hybrid DFT (HSE06) run on monoclinic Al3YN4 (space group Cm), missing nitrogen atom, 2a site at (0.57, 0, 0.27) (remark: further charges may be stable) finished: ZPL (e⁻ capture at q = +2) = 2.31 eV, structural relaxation energy after a defect of charge +2 captures an electron = 0.80 eV, mean phonon energy ħω for electron capture at q = +2 = 50 meV, Huang–Rhys factor S (lower bound, electron capture, q = +2) = 16.0, classical nonradiative multiphonon (NMP) barrier for electron capture in charge state +2 = 0.72 eV, PL band maximum ħω_max for radiative capture of a CBM electron in charge state +2 = 1.51 eV
hybrid DFT (HSE06) run on palmierite-type Nb2Ba3O8, (10-11) facet, top layer half a layer of Ba, then Ba and O, from the bulk band edges finished: electron affinity = -0.35 eV
r²SCAN+rVV10 run on NaCl-type LaSe, (111) facet, top layer Se, then La finished: workfunction = 5.30 eV
r²SCAN+rVV10 run on trigonal Mn2SrSb2 (space group P-3m1), (10-12) facet, top layer Sb, then Mn, from the bulk band edges finished: electron affinity = 3.67 eV
r²SCAN with HSE06 band edges run on zinc-blende GaAs (space group F-43m), interstitial Ta finished: unpaired electron count at charge +2 = 3, unpaired electron count at charge 0 = 1
hybrid DFT (HSE06) run on monoclinic Sr2Si2Se5 (space group P21/c), missing silicon atom, crystallographic site 4e, x/a = 0.49, y/b = 0.02, z/c = 0.69 (remark: further charges may be stable) finished: (2+/0) charge transition level above the VBM = 0.72 eV, (2+/0) charge transition level below the CBM = 2.13 eV, (0/2−) charge transition level above the VBM = 1.78 eV, (0/2−) charge transition level below the CBM = 1.07 eV, (2−/4−) charge transition level above the VBM = 2.38 eV, (2−/4−) charge transition level below the CBM = 0.47 eV
r²SCAN+rVV10 run on tetragonal Al2BaTe4 (space group P4/nbm), (210) facet, top layer BaTe (out of BaAl2Te2), then Te, Al2Te (out of BaAl2Te2) and Te finished: calculated band gap at the surface = 1.93 eV
hybrid DFT (HSE06) run on orthorhombic ZrSrO3 (space group Cmcm), (001) facet, top layer Sr2O2, then O, from the bulk band edges finished: IP = 4.97 eV
r²SCAN+rVV10 with HSE06 band edges run on orthorhombic MoMgTeO6 (space group P21212), oxygen self-interstitial finished: ZPL (e⁻ capture at q = -1) = 2.25 eV, structural relaxation energy after a defect of charge -1 captures an electron = 2.06 eV, mean phonon energy ħω for electron capture at q = -1 = 49 meV, Huang–Rhys factor S (lower bound, electron capture, q = -1) = 42.4, classical nonradiative multiphonon (NMP) barrier for electron capture in charge state -1 = 0.00 eV
RPA+ on HSE06's orbitals run on polar orthorhombic HfO2, vacancy-assisted diffusion of substitutional tantalum on hafnium sites, 3- charge state (remark: this method missed its lab check) finished: migration barrier along [0 0 1] = 2.91 eV
r²SCAN+rVV10 run on triclinic C9H11Cu2N15 (space group P-1), (011) facet, top layer N (out of HN), then H, H, HN, H (out of HN) and C2H finished: surface energy σ = 0.22 J m⁻²
hybrid DFT (HSE06) run on Si, complex formed by a zinc substitutional and the silicon self-interstitial (remark: Zn_Si–Si_i(+1) has rearranged away from the named sites) finished: binding energy for Zn_Si′ + Si_i^•• -> (Zn_Si-Si_i)^• (> 0 is attractive) = 3.62 eV
DFT (r2SCAN) run on bixbyite In2O3, complex formed by a germanium-on-indium substitution and a nitrogen-on-oxygen substitution finished: binding energy for Ge_In^• + N_O^•• -> (Ge_In-N_O)^••• (> 0 is attractive) = 0.28 eV, binding energy for Ge_In^• + N_O′ -> (Ge_In-N_O)^× (> 0 is attractive) = 0.62 eV
r²SCAN+rVV10 run on NbSeS (space group P63/mmc), randomly substituted solid solution finished: average magnitude of the local Nb spin moment (atomic spheres) = 0.43 μ_B
hybrid DFT (HSE06) run on monoclinic RuYCaSrO6 (space group Pc), (011) facet, top layer half a layer of Y, then CaO, from the bulk band edges finished: IP = 4.23 eV
r²SCAN with HSE06 band edges run on monoclinic VTaO5 (space group P21/c), cobalt-on-tantalum substitution, crystallographic site 4e, x/a = 0.06, y/b = 0.25, z/c = 0.36 finished: PL FWHM (300 K, electron capture, initial charge -1) = 0.60 eV